First-principles data

Compound	Symmetry	Theory	Remark	Result
Sc₇AsS₅	Cmcm	DFT-r2SCAN	metallic, and in good metals electrons carry most of the heat	B/G ratio 1.81; longitudinal sound velocity v_L 6.80 km s⁻¹; sound velocity v_T (shear mode) 3.83 km s⁻¹; average speed of sound 4.27 km s⁻¹; Debye temperature (Θ_D) 481 K; theoretical minimum κ_L 1.2 W/(m·K)
Ta4W3Mn	P4/mmm	DFT-r2SCAN	-	bulk modulus 255 GPa
C₆H₃ClF₃NO	P2₁/c	r2SCAN+rVV10	-	electron mass parallel to the b-axis 17 m_0; electron mass 5° off the c-axis 34 m_0
intermetallic Y₆Ru₅Zn	Cmmm	DFT-r2SCAN	-	shortest Y–Ru bond length 2.91 Å; shortest Y–Zn bond length 2.99 Å
chromium molybdenum fluoride Cr₂MoF₈	C2/m	DFT-HSE06	-	calculated band gap E_g 0.00 eV
Rb₂UI₅Cl	I4mm	r2SCAN+U	-	maximum spin moment within an atomic sphere 1.91 Bohr magnetons
Ag₂AsTeS₄	P1	r2SCAN+rVV10	-	absorption cross section per particle volume (C_abs/V) for a small sphere immersed in water, 400 to 700 nm 9.1 μm²/μm³; absorption cross section per particle volume (C_abs/V) for a small sphere immersed in water, 700 to 1350 nm 5.9 μm²/μm³
K2PbBe2F8	R-3m	DFT-r2SCAN	-	bandgap (r2SCAN, SOC not included) 6.14 eV
lithium calcium niobium oxide Li₃Ca₂NbO₆	C2/m	DFT-r2SCAN	-	conduction-band density-of-states effective mass 4.1 m_0; effective density of states at the conduction band edge at room temperature 2.1e+20 per cm³; CB1–CB2 separation 0.10 eV; hole effective mass 2.8 m_0; m_dh* 6.9 m_0; effective density of states in the valence band at room temperature 4.6e+20 per cm³
sodium yttrium copper antimonide NaYCu₂Sb₂	P3̄m1	DFT-r2SCAN	-	plasma frequency ω_p 2.34 eV; root-mean-square Fermi velocity 5.92 ×10⁵ m/s; ρλ 57.8 ×10⁻¹⁶ Ω m²; plasma frequency along the direction where it is lowest 1.13 eV; largest principal value of ω_p 2.75 eV; ρ × λ (best axis) 44.1 ×10⁻¹⁶ Ω m²
Ca₄Mg[B₄O₆(OH)₆](CO₃)₂	C2/m	r2SCAN+rVV10	-	E(VB) − E(VB−1) 0.03 eV
intermetallic CaScInGa	P4mm	DFT-r2SCAN	-	magnitude of e²qQ/h at the Sc site 11.1 MHz; highest ν_NQR(Sc) 2.39 MHz; EFG tensor eigenvalue V_zz for In -1.35 ×10²¹ V/m²; electric field gradient asymmetry η at the indium nucleus 0.00; magnitude of e²qQ/h at the In site 25.2 MHz; highest ν_NQR(In) 4.20 MHz
sodium lithium rhodium hydride Na₂LiRhH₆	P3̄m1	DFT-r2SCAN	-	volume per atom 11.5 Å³ per atom
Cs2ReF6	Fm-3m	DFT-r2SCAN	-	volume per atom 20.9 Å³ per atom
Sr5In4Al	P4/mmm	DFT-r2SCAN	-	interband imaginary permittivity ε″ at 0.5 eV 15; interband imaginary permittivity ε″ at 0.75 eV 13; interband imaginary permittivity ε″ at 1 eV 13; interband imaginary permittivity ε″ at 1.25 eV 18; interband imaginary permittivity ε″ at 1.5 eV 17; interband imaginary permittivity ε″ at 2 eV 9.5
La2Ag2Au3	Cmcm	DFT-r2SCAN	-	interband imaginary permittivity ε″ at 0.5 eV 73; interband imaginary permittivity ε″ at 0.75 eV 56; interband imaginary permittivity ε″ at 1 eV 38; interband imaginary permittivity ε″ at 1.25 eV 29; interband imaginary permittivity ε″ at 1.5 eV 22; interband imaginary permittivity ε″ at 2 eV 13
rubidium barium cerium sulfide Rb₃BaCe₂S₆	C2/m	r2SCAN+rVV10	-	mean atoms-in-molecules (AIM) charge on Rb 0.80 e; mean atoms-in-molecules (AIM) charge on Ba 1.46 e; mean atoms-in-molecules (AIM) charge on Ce 1.96 e; mean atoms-in-molecules (AIM) charge on S -1.30 e
TlCuZrSeS₂	Cmcm	DFT-r2SCAN	-	shortest Cu–S bond length 2.27 Å; shortest Cu–Se bond length 2.45 Å; shortest Zr–S bond length 2.60 Å; shortest Tl–S bond length 3.27 Å
intermetallic Ca₂CuAu	Amm2	DFT-r2SCAN	-	avg. Bader vol. (Ca) 15.6 Å^3; avg. Bader vol. (Cu) 29.6 Å^3; avg. Bader vol. (Au) 37.2 Å^3
sodium thallium uranium selenide NaTl₂U₃Se₈	R3m	r2SCAN+rVV10	-	density of electronic states at ε_F 0.13 per eV per atom
Pd4PtBi2	C2/m	DFT-r2SCAN	-	volume per atom 18.9 Å³ per atom
CoRuSi	Pnma	DFT-r2SCAN	-	avg. Bader vol. (Co) 10.6 Å^3; avg. Bader vol. (Ru) 15.6 Å^3; avg. Bader vol. (Si) 9.8 Å^3
C34H44	P-1	r2SCAN+rVV10	-	E_above_hull 78 meV atom⁻¹; energy of cohesion 4.78 eV atom⁻¹; theoretical density 1.19 g/cm³
Ag₄I₃Br	I4̄2m	r2SCAN + spin-orbit coupling	-	spin-orbit splitting energy Δ_0 of the valence band 0.51 eV; spin splitting of the valence band 0.00 meV; valence-band spin-splitting coefficient α 0.09 eV Å; spin splitting of the conduction band 0.00 meV
platinum gallium sulfide PtGaS	P2₁	DFT-r2SCAN	-	shortest Pt–S bond length 2.36 Å; shortest Ga–S bond length 2.37 Å
intermetallic Sr₂RhPd₃Bi₄	P4̄m2	r2SCAN+rVV10	-	formation energy from the elements -0.58 eV atom⁻¹
C₂H₈Cl₂CuN₄	C2/c	DFT-HSE06	-	magnitude of the largest Cu magnetic moment within atomic spheres 0.66 Bohr magnetons
BaSrMgP2	Cmc21	r2SCAN+rVV10	-	E_above_hull 49 meV atom⁻¹; energy of cohesion 3.82 eV atom⁻¹; theoretical density 3.66 g/cm³
intermetallic Mg₄Pt₁₅In	P4/mmm	DFT-r2SCAN	-	absorption cross section per particle volume (C_abs/V) for a small sphere immersed in water, 400 to 700 nm 13 μm²/μm³; absorption cross section per particle volume (C_abs/V) for a small sphere immersed in water, 700 to 1350 nm 4.2 μm²/μm³
barium indium protactinium oxide Ba₂InPaO₆	Fm3̄m	r2SCAN shifted to the HSE06 gap + spin-orbit coupling	-	static index of refraction (electronic only) 1.95; electronic contribution to the dielectric constant 3.79; refractive index at 589 nm 1.98; Abbe coefficient 45; lowest photon energy with direct absorption coefficient α_dir ≥ 1 μm⁻¹ 5.59 eV; calculated absorption edge offset above E_g 0.70 eV
barium zinc plutonium sulfide Ba₂ZnPuS₅	Cmc2₁	r2SCAN+rVV10	-	avg. Bader vol. (Ba) 25.9 Å^3; avg. Bader vol. (Zn) 13.4 Å^3; avg. Bader vol. (Pu) 18.8 Å^3; avg. Bader vol. (S) 29.7 Å^3
intermetallic Y₂Ni₂In	Cmmm	DFT-r2SCAN	-	avg. Bader vol. (Y) 16.1 Å^3; avg. Bader vol. (Ni) 19.1 Å^3; avg. Bader vol. (In) 31.4 Å^3